Computed values

## amorphous In-Ga-O with In:Ga = 1:2, O atom (bonded to 1 In and 2 Ga; 3.10 Å from the defect) at an O vacancy (charge 0; the missing O was bonded to 1 In and 2 Ga; nearest metals In at 1.7 Å, Ga at 1.8 Å, Ga at 2.8 Å, Ga at 3.1 Å and In at 3.3 Å)
r2SCAN meta-GGA results
remark: not checked against measurements; a learned potential made the glass; includes a lasting rearrangement of the glass; with the core hole its sign may differ
O 1s binding energy shift without final-state effects, relative to the O average in the defect-free film: -0.57 eV
ΔE_B(O 1s, initial state) with respect to the same site in the defect-free cell: -0.28 eV

## amorphous Ga-Zn oxide (Ga:Zn = 1:1), O atom (bonded to 2 Ga and 1 Zn; 3.34 Å from the defect) at interstitial H (charge -1; as a hydroxyl; nearest metals Zn at 2.2 Å, Zn at 2.5 Å, Ga at 2.7 Å, Ga at 2.8 Å and Ga at 3.0 Å)
r2SCAN meta-GGA results
remark: not checked against measurements; a learned potential made the glass; metals trap two of the electrons; without the cell's charged background, about 0.2 eV higher per unit of positive charge; with the core hole its sign may differ
O 1s binding energy shift without final-state effects, relative to the O average in the defect-free film: -0.70 eV
ΔE_B(O 1s, initial state) with respect to the same site in the defect-free cell: -0.37 eV

## a-In–Ga–Zn–O with cation ratio In:Ga:Zn = 2:1:3, O atom (bonded to 1 In and 2 Ga; 2.56 Å from the defect) at interstitial H (charge -1; as a hydroxyl; nearest metals Zn at 2.5 Å, Zn at 2.6 Å, In at 2.8 Å, Ga at 3.0 Å and In at 3.2 Å)
r2SCAN meta-GGA results
remark: not checked against measurements; a learned potential made the glass; it may ionize in a larger cell; metals trap two of the electrons, and in HSE06 such forms are almost never as stable as charge +1; includes a lasting rearrangement of the glass; without the cell's charged background, about 0.2 eV higher per unit of positive charge; with the core hole its sign may differ
O 1s binding energy shift without final-state effects, relative to the O average in the defect-free film: 0.28 eV
ΔE_B(O 1s, initial state) with respect to the same site in the defect-free cell: 0.18 eV

## amorphous In-Ga-Zn oxide (In:Ga:Zn = 3:2:1), O atom (neighbours Ga at 1.91 Å (which has 3 O), In at 2.20 Å (6 O), In at 2.25 Å (6 O), In at 2.27 Å (6 O); 2.53 Å from the defect) at an O vacancy with one H 2.0 Å away (charge -1; as H on metal; the missing O was bonded to 3 In and 1 Ga; the metals nearest to the vacant site are Ga at 1.8 Å, In at 1.8 Å, In at 2.2 Å, In at 2.4 Å and Ga at 3.8 Å)
r2SCAN meta-GGA results
remark: not checked against measurements; a learned potential made the glass; it may ionize in a larger cell; metals trap two of the electrons, and in HSE06 such forms are almost never as stable as charge +1; without the cell's charged background, about 0.2 eV higher per unit of positive charge; with the core hole its sign may differ
O 1s binding energy shift without final-state effects, relative to the O average in the defect-free film: 0.04 eV
ΔE_B(O 1s, initial state) with respect to the same site in the defect-free cell: -0.38 eV

## amorphous Ga-Zn-O with Ga:Zn = 1:5, O atom (bonded to 4 Zn; 3.57 Å from the defect) at an O vacancy holding one H (charge +1; as H on metal; the missing O was bonded to 1 Ga and 3 Zn; nearest metals Ga at 1.8 Å, Zn at 2.0 Å, Zn at 2.5 Å, Zn at 2.7 Å and Ga at 3.2 Å)
r2SCAN meta-GGA results
remark: not checked against measurements; a learned potential made the glass; without the cell's charged background, about 0.2 eV higher per unit of positive charge; with the core hole its sign may differ
O 1s binding energy shift without final-state effects, relative to the O average in the defect-free film: 0.30 eV
ΔE_B(O 1s, initial state) with respect to the same site in the defect-free cell: -0.09 eV

## InGaZnO4 in the amorphous state, O atom (bonded to 1 In, 1 Ga and 2 Zn; 3.21 Å from the defect) at interstitial H (charge -1; as H on metal; nearest metals In at 1.8 Å, In at 2.2 Å, Zn at 2.4 Å, Ga at 3.1 Å and Ga at 3.3 Å)
r2SCAN meta-GGA results
remark: not checked against measurements; a learned potential made the glass; usually not the lowest form at this charge; includes a lasting rearrangement of the glass; without the cell's charged background, about 0.2 eV higher per unit of positive charge; with the core hole its sign may differ
O 1s binding energy shift without final-state effects, relative to the O average in the defect-free film: 0.52 eV
ΔE_B(O 1s, initial state) with respect to the same site in the defect-free cell: -0.03 eV

## a-In–Ga–Zn–O with cation ratio In:Ga:Zn = 3:1:1, O atom (bonded to 2 In and 2 Zn; 3.10 Å from the defect) at an O vacancy holding two H (charge 0; as two H on metals; the missing O was bonded to 3 In and 1 Zn; nearest metals In at 2.1 Å, In at 2.1 Å, Zn at 2.3 Å, In at 2.5 Å and Zn at 2.9 Å)
r2SCAN meta-GGA results
remark: not checked against measurements; a learned potential made the glass; with the core hole its sign may differ
O 1s binding energy shift without final-state effects, relative to the O average in the defect-free film: 0.41 eV
ΔE_B(O 1s, initial state) with respect to the same site in the defect-free cell: 0.06 eV

## amorphous In-Ga oxide (In:Ga = 2:1), O atom (bonded to 2 In and 2 Ga; 3.51 Å from the defect) at an O vacancy holding two H (charge +2; as one H on metal and a hydroxyl; the missing O was bonded to 1 In and 2 Ga; nearest metals Ga at 1.8 Å, Ga at 2.0 Å, In at 2.6 Å, In at 3.3 Å and In at 3.3 Å)
r2SCAN meta-GGA results
remark: not checked against measurements; a learned potential made the glass; includes a lasting rearrangement of the glass; without the cell's charged background, about 0.2 eV higher per unit of positive charge; with the core hole its sign may differ
O 1s binding energy shift without final-state effects, relative to the O average in the defect-free film: 0.34 eV
ΔE_B(O 1s, initial state) with respect to the same site in the defect-free cell: 0.21 eV

## a-In–Ga–Zn–O with cation ratio In:Ga:Zn = 1:4:1, O atom (neighbours Ga at 1.85 Å (which has 4 O), Ga at 1.88 Å (4 O), Ga at 1.89 Å (5 O); 3.83 Å from the defect) at an O vacancy (charge +2; the missing O was bonded to 1 In and 2 Ga; nearest metals Ga at 2.1 Å, In at 2.1 Å, Ga at 2.6 Å, Ga at 3.0 Å and In at 3.5 Å)
r2SCAN meta-GGA results
remark: not checked against measurements; a learned potential made the glass; without the cell's charged background, about 0.2 eV higher per unit of positive charge; with the core hole its sign may differ
O 1s binding energy shift without final-state effects, relative to the O average in the defect-free film: 0.46 eV
ΔE_B(O 1s, initial state) with respect to the same site in the defect-free cell: 1.21 eV

## amorphous Ga-Zn-O with Ga:Zn = 2:1, O atom (bonded to 3 Ga and 1 Zn; 3.36 Å from the defect) at interstitial H (charge -1; as H on metal; nearest metals Ga at 1.6 Å, Zn at 1.8 Å, Ga at 3.0 Å, Ga at 3.1 Å and Ga at 3.2 Å)
r2SCAN meta-GGA results
remark: not checked against measurements; a learned potential made the glass; usually not the lowest form at this charge; includes a lasting rearrangement of the glass; without the cell's charged background, about 0.2 eV higher per unit of positive charge; with the core hole its sign may differ
O 1s binding energy shift without final-state effects, relative to the O average in the defect-free film: 0.32 eV
ΔE_B(O 1s, initial state) with respect to the same site in the defect-free cell: -0.12 eV

## amorphous In-Ga-Zn oxide (In:Ga:Zn = 2:3:1), O atom (bonded to 1 In and 2 Ga; 2.94 Å from the defect) at an O vacancy holding two H (charge +2; as one H on metal and a hydroxyl; the missing O was bonded to 1 In and 2 Ga; nearest metals Ga at 1.9 Å, In at 2.1 Å, Ga at 2.5 Å, In at 3.1 Å and Ga at 3.5 Å)
r2SCAN meta-GGA results
remark: not checked against measurements; a learned potential made the glass; without the cell's charged background, about 0.2 eV higher per unit of positive charge; with the core hole its sign may differ
O 1s binding energy shift without final-state effects, relative to the O average in the defect-free film: 0.13 eV
ΔE_B(O 1s, initial state) with respect to the same site in the defect-free cell: 0.24 eV

## amorphous In-Zn-O with In:Zn = 1:3, O atom (bonded to 2 In and 2 Zn; 3.25 Å from the defect) at an O vacancy (charge +2; the missing O was bonded to 1 In and 3 Zn; nearest metals Zn at 2.2 Å, Zn at 2.4 Å, Zn at 2.4 Å, In at 2.6 Å and Zn at 3.1 Å)
r2SCAN meta-GGA results
remark: not checked against measurements; a learned potential made the glass; without the cell's charged background, about 0.2 eV higher per unit of positive charge; with the core hole its sign may differ
O 1s binding energy shift without final-state effects, relative to the O average in the defect-free film: 0.32 eV
ΔE_B(O 1s, initial state) with respect to the same site in the defect-free cell: 0.38 eV

## amorphous In-Zn oxide (In:Zn = 2:1), O atom (bonded to 4 In; 3.12 Å from the defect) at an O vacancy (charge 0; the missing O was bonded to 1 In and 2 Zn; nearest metals Zn at 1.7 Å, In at 1.8 Å, Zn at 2.4 Å, In at 3.5 Å and In at 3.5 Å)
r2SCAN meta-GGA results
remark: not checked against measurements; a learned potential made the glass; includes a lasting rearrangement of the glass; with the core hole its sign may differ
O 1s binding energy shift without final-state effects, relative to the O average in the defect-free film: -0.02 eV
ΔE_B(O 1s, initial state) with respect to the same site in the defect-free cell: -0.25 eV

## amorphous In-Ga-O with In:Ga = 1:5, O atom (bonded to 3 Ga; 2.99 Å from the defect) at interstitial H (charge +1; as a hydroxyl; nearest metals Ga at 2.3 Å, Ga at 2.5 Å, In at 2.5 Å, Ga at 2.6 Å and Ga at 3.0 Å)
r2SCAN meta-GGA results
remark: not checked against measurements; a learned potential made the glass; without the cell's charged background, about 0.2 eV higher per unit of positive charge; with the core hole its sign may differ
O 1s binding energy shift without final-state effects, relative to the O average in the defect-free film: 0.06 eV
ΔE_B(O 1s, initial state) with respect to the same site in the defect-free cell: 0.06 eV